Calculated properties

When Cu replacing Ni in Mg2NiO4 (Imma, orthorhombic) (1 out of 4) is calculated with r2SCAN-L, the total magnetization of the cell is 1.038 μ_B and the largest on-site spin moment is 0.403 μ_B.

We ran DFT-PBEsol on a neutral Rh self-interstitial in La6RuIr2Rh (R3, rhombohedral) (cell size N_atoms = 30) and found that its average DOS within approximately ±0.4 eV of the Fermi level is 0.529 states/eV per atom.

When 1T-HfS2 (P-3m1) is calculated with r2SCAN+D3(BJ), the E_form is -1.9 eV atom⁻¹.

We ran mBEEF on the (010) surface of YbNiC2 (Amm2, orthorhombic) (slab thickness = 4.5 Å) (remark: 4f levels left out) and found that its ionization potential is 4.3 eV.

We ran HSE12s on the (11-20) surface of Na2Li2SrP2 (R-3m, rhombohedral) (slab thickness = 4.4 Å) (remark: doubtful: it includes the strain energy of another functional's geometry) and found that its E_surf is 0.6 J m-2.

We ran DFT-r2SCAN on a neutral Ge vacancy (site 3 of 4) in SnSi7Ge8 (Amm2) (32-atom cell, from the pure elements) and found that its defect formation energy is 2.8 eV.

We ran DFT-PBEsol on TiCu6Al (Pmm2) and found that its unit-cell parameter a is 4.261 Å, its b-axis lattice constant is 5.093 Å and its c-axis lattice parameter is 4.501 Å.

When an isolated sheet of Bi3SbS2Te4 (Pm, monoclinic) (1L) is calculated with r2SCAN+rVV10 (remark: doubtful), the electron affinity is 4.5 eV.